r2SCAN gives the Ca-Ag-Zn compound CaAg4Zn (Pmma) a calcium 3d density of states at the Fermi energy per eV per calcium atom of 0.50, a silver 4d density of states at the Fermi energy per eV per silver atom of 0.044 and a zinc 3d density of states at the Fermi energy per eV per zinc atom of 0.004.